DFT results

Q: What does PBEsol ΔSCF on r2SCAN geometries give for a W atom (bonded to 1 H at 1.85 Å and 10 W at 2.70 to 3.24 Å; bonded to the added H; 3.1 Å into the electrode from the electrode's outer plane that the polarization points towards) at interstitial H (3.0 Å into the electrode from the electrode's outer plane that the polarization points towards) in a stack of orthorhombic Hf0.5Zr0.5O2 between W(001) electrodes (remark: atoms' shifts narrowly missed their lab check; one small model of the interface)?
A: The W 4f core-level shift relative to the same atom in the defect-free structure is 0.05 eV, the initial-state component of the W 4f CLS vs. the same atom in the defect-free cell is 0.07 eV and the W 4f chemical shift due to final-state effects, relative to the same atom in the defect-free system is -0.02 eV.